{"formula": "ordered ThNBr0.25Cl0.75", "sg": "I4mm", "xc": "r2SCAN", "static dielectric constant": 22.7}
{"formula": "ordered W0.5Mo0.5Te1.25Se0.75", "sg": "Pm", "xc": "SOGGA", "average electron effective mass [m0]": 0.54}